Simulation summary

[r²SCAN+rVV10 on rev-vdW-DF2 geometries] alpha-phase Al₂O₃ with a clean exposed (0001) plane, ordered monolayer of C6H6O (R-OH → RO* + H*, R = phenyl, H* on a surface anion), Γ = 2.56 molecules nm⁻², 1/cell (remark: this kind of calculation missed its lab check; such changes were mostly too negative): change in work function on coating (the step in the vacuum level, with no band bending) = -0.38 eV
[optB88-vdW on rev-vdW-DF2 geometries] adsorbate-free Co(0001) surface, ordered monolayer of the thiol C2H6S (R-SH → RS* + ½ H2, R = ethyl), Γ = 5.44 molecules nm⁻², 2/cell (remark: this kind of calculation missed its lab check; such changes were mostly too negative; noisy by about 0.05 eV): change in work function on coating = -1.72 eV
[BEEF-vdW on rev-vdW-DF2 geometries] (1̄11) face of bare monoclinic HfO₂, ordered monolayer of the carboxylic acid C13H26O2 (R-COOH → RCOO* + H*, R = dodecyl, H* on a surface anion), Γ = 2.29 molecules nm⁻², 1/cell (remark: this kind of calculation missed its lab check; such changes were mostly too negative): change in work function on coating (the step in the vacuum level, with no band bending) = -1.40 eV
[BEEF-vdW on rev-vdW-DF2 geometries] adsorbate-free Ru(0001) surface, ordered monolayer of the amine C4H11N (R-NH2 → RNH2*, R = butyl), Γ = 5.29 molecules nm⁻², 1/cell (remark: this kind of calculation missed its lab check; such changes were mostly too negative): change in work function on coating = -3.09 eV
[r²SCAN+rVV10 on rev-vdW-DF2 geometries] Si(111):H (1 H per topmost Si), ordered monolayer of the alkene C10H20 (Si-H* + R-CH=CH2 → Si-CH2CH2R*, R = octyl), Γ = 3.13 molecules nm⁻², 2/cell (remark: this kind of calculation missed its lab check; such changes were mostly too negative): change in work function on coating (the step in the vacuum level, with no band bending) = -0.68 eV
[r²SCAN+rVV10 on rev-vdW-DF2 geometries] adsorbate-free W(110) surface, ordered monolayer of the amine C8H19N (R-NH2 → RNH2*, R = octyl), Γ = 4.04 molecules nm⁻², 2/cell (remark: this kind of calculation missed its lab check; such changes were mostly too negative): change in work function on coating = -2.87 eV
[optB88-vdW on rev-vdW-DF2 geometries] pristine anatase TiO₂(101), ordered monolayer of the phosphonic acid C10H6F17O3P (R-PO(OH)2 → RPO3H* + H*, R = 1H,1H,2H,2H-perfluorodecyl, H* on a surface anion), Γ = 2.07 molecules nm⁻², 2/cell (remark: this kind of calculation missed its lab check; such changes were mostly too negative): change in work function on coating (the step in the vacuum level, with no band bending) = 0.03 eV
[r²SCAN+rVV10 on rev-vdW-DF2 geometries] bare rutile SnO2(110), ordered monolayer of the thiol C18H38S (R-SH → RS* + H*, R = octadecyl, H* on a surface anion), Γ = 3.11 molecules nm⁻², 2/cell (remark: this kind of calculation missed its lab check; sensitive to the slab's thickness; such changes were mostly too negative): change in work function on coating (the step in the vacuum level, with no band bending) = -1.36 eV
[BEEF-vdW on rev-vdW-DF2 geometries] hydroxylated α-cristobalite SiO₂(101) with 4.9 OH/nm² as single silanols, ordered monolayer of the silanetriol C4H12O3Si (O-H* + R-Si(OH)3 → O-Si(OH)2R* + H2O, R = butyl), Γ = 2.45 molecules nm⁻², 1/cell (remark: this kind of calculation missed its lab check; such changes were mostly too negative; the silanes aren't cross-linked): change in work function on coating (the step in the vacuum level, with no band bending) = -0.04 eV
[rev-vdW-DF2] bare Cu₂O(111) surface, ordered monolayer of the alcohol C4H10O (R-OH → RO* + H*, R = butyl, H* on a surface anion), Γ = 4.84 molecules nm⁻², 3/cell (remark: this kind of calculation missed its lab check; such changes were mostly too negative; a non-stoichiometric surface may be more stable; not every molecule is bonded to the surface; protons moved, so the layer isn't quite the equation's product; includes a rearrangement of the surface): change in work function on coating (the step in the vacuum level, with no band bending) = -1.68 eV
[BEEF-vdW on rev-vdW-DF2 geometries] adsorbate-free Cu(100) surface, ordered monolayer of the amine C4H11N (R-NH2 → RNH2*, R = butyl), Γ = 3.94 molecules nm⁻², 1/cell (remark: this kind of calculation missed its lab check; such changes were mostly too negative): change in work function on coating = -2.35 eV
[r²SCAN+rVV10 on rev-vdW-DF2 geometries] bare GaN(10-10), ordered monolayer of the thiol C8H18S (R-SH → RS* + H*, R = octyl, H* on a surface anion), 4.06 molecules per nm², 2 per cell (remark: this kind of calculation missed its lab check; such changes were mostly too negative): change in work function on coating (the step in the vacuum level, with no band bending) = -0.81 eV
[BEEF-vdW on rev-vdW-DF2 geometries] adsorbate-free Mo(110) surface, ordered monolayer of the carboxylic acid C12H24O2 (R-COOH → RCOO* + ½ H2, R = undecyl), Γ = 3.58 molecules nm⁻², 1/cell (remark: this kind of calculation missed its lab check; such changes were mostly too negative; a carboxylate has bent over, and binds through its carbon too): change in work function on coating = -0.72 eV
[optB88-vdW on rev-vdW-DF2 geometries] adsorbate-free Ta(110) surface, ordered monolayer of the thiol C4H10S (R-SH → RS* + ½ H2, R = butyl), Γ = 3.72 molecules nm⁻², 2/cell (remark: this kind of calculation missed its lab check; such changes were mostly too negative; noisy by about 0.05 eV): change in work function on coating = -2.13 eV
[r²SCAN+rVV10 on rev-vdW-DF2 geometries] adsorbate-free Rh(111) surface, ordered monolayer of the thiol C4H10S (R-SH → RS* + ½ H2, R = butyl), Γ = 5.36 molecules nm⁻², 1/cell (remark: this kind of calculation missed its lab check; such changes were mostly too negative): change in work function on coating = -1.92 eV
[r²SCAN+rVV10 on rev-vdW-DF2 geometries] (1̄11) face of bare monoclinic ZrO₂, ordered monolayer of the phosphonic acid C10H6F17O3P (R-PO(OH)2 → RPO3H* + H*, R = 1H,1H,2H,2H-perfluorodecyl, H* on a surface anion), Γ = 3.38 molecules nm⁻², 3/cell (remark: this kind of calculation missed its lab check; such changes were mostly too negative; protons moved, so the layer isn't quite the equation's product): change in work function on coating (the step in the vacuum level, with no band bending) = 0.54 eV
[r²SCAN+rVV10 on rev-vdW-DF2 geometries] adsorbate-free Pt(111) surface, ordered monolayer of the thiol C4H10S (R-SH → RS* + ½ H2, R = butyl), Γ = 4.28 molecules nm⁻², 2/cell (remark: this kind of calculation missed its lab check; such changes were mostly too negative): change in work function on coating = -2.22 eV
[rev-vdW-DF2] bare AlN(10-10), ordered monolayer of the thiol C12H26S (R-SH → RS* + H*, R = dodecyl, H* on a surface anion), 4.32 molecules per nm², 2 per cell (remark: this kind of calculation missed its lab check; such changes were mostly too negative): change in work function on coating (the step in the vacuum level, with no band bending) = -0.43 eV
[BEEF-vdW on rev-vdW-DF2 geometries] bare wurtzite ZnO(10-10), ordered monolayer of the thiol C12H26S (R-SH → RS* + H*, R = dodecyl, H* on a surface anion), Γ = 2.98 molecules nm⁻², 1/cell (remark: this kind of calculation missed its lab check; such changes were mostly too negative): change in work function on coating (the step in the vacuum level, with no band bending) = -1.10 eV
[optB88-vdW on rev-vdW-DF2 geometries] adsorbate-free Ag(111) surface, ordered monolayer of the phosphonic acid C8H19O3P (R-PO(OH)2 → RPO3H* + ½ H2, R = octyl), Γ = 4.63 molecules nm⁻², 1/cell (remark: this kind of calculation missed its lab check; such changes were mostly too negative; noisy by about 0.05 eV): change in work function on coating = -0.81 eV
[rev-vdW-DF2] bare TiN(100) surface, ordered monolayer of the phosphonic acid C4H11O3P (R-PO(OH)2 → RPO3* + H2, R = butyl), Γ = 3.2 molecules nm⁻², 2/cell (remark: this kind of calculation missed its lab check; such changes were mostly too negative): change in work function on coating = 0.82 eV
[rev-vdW-DF2] adsorbate-free Au(111) surface, ordered monolayer of the thiol C7H8S (R-SH → RS* + ½ H2, R = benzyl), Γ = 3.92 molecules nm⁻², 2/cell (remark: this kind of calculation missed its lab check; without the metal adatoms that real thiolates bind; such changes were mostly too negative; without the herringbone reconstruction): change in work function on coating = -1.27 eV